DFT results

Formula  Space group  Case  observed  Theory  Result
Mn1 Na1 O4 V1  Pnma  -  -  r2SCAN+U  B$_{0}$ 86 GPa
Se1 Sn3 Zr5  P6$_{3}$/mcm  (10$\bar{1}$1)-oriented surface  -  r2SCAN meta-GGA  surface energy per unit area 1.4 J/m2
InVO$_{4}$-I  -  -  InVO4 (phase not stated): density = 4.61 g/cm³ (crystalline phase)  r2SCAN meta-GGA  density 4.60 g cm⁻³; decomposition energy ΔE$_{d}$ (compound minus competing phases) 24 meV per atom; atomisation energy per atom 5.33 eV/atom
MoPt  Pmma  (001) surface  -  BEEF-vdW, on RPBE's structures  E$_{ads}$(O) from BEEF-vdW -0.68 eV; E$_{ads}$(N) from BEEF-vdW -0.47 eV; nitrogen adsorption energy minus oxygen adsorption energy with the BEEF-vdW functional 0.21 eV